First-principles data

r2SCAN+U gives Cs<sub>2</sub>NaMnF<sub>6</sub> [C2/m] a square root of the per-axis mean-square displacement (MSD) of Cs at 298 K of 0.128 Å, a square root of the per-axis mean-square displacement (MSD) of Na at 298 K of 0.116 Å, a square root of the per-axis mean-square displacement (MSD) of Mn at 298 K of 0.097 Å and a square root of the per-axis mean-square displacement (MSD) of F at 298 K of 0.135 Å. r2SCAN+rVV10 predicts that Cs<sub>4</sub>SrI<sub>6</sub> [R-3c] has a square root of the per-axis mean-square displacement (MSD) of Cs at 298 K of 0.194 Å, a square root of the per-axis mean-square displacement (MSD) of Sr at 298 K of 0.149 Å and a square root of the per-axis mean-square displacement (MSD) of I at 298 K of 0.180 Å. r2SCAN+U gives Rb<sub>2</sub>Ni<sub>2</sub>TeO<sub>6</sub> [C2/m] a square root of the per-axis mean-square displacement (MSD) of Rb at 298 K of 0.131 Å, a square root of the per-axis mean-square displacement (MSD) of Ni at 298 K of 0.074 Å, a square root of the per-axis mean-square displacement (MSD) of Te at 298 K of 0.062 Å and a square root of the per-axis mean-square displacement (MSD) of O at 298 K of 0.081 Å. DFT-r2SCAN predicts that InGaO2 [R-3m] has a square root of the per-axis mean-square displacement (MSD) of In at 298 K of 0.081 Å, a square root of the per-axis mean-square displacement (MSD) of Ga at 298 K of 0.062 Å and a square root of the per-axis mean-square displacement (MSD) of O at 298 K of 0.068 Å.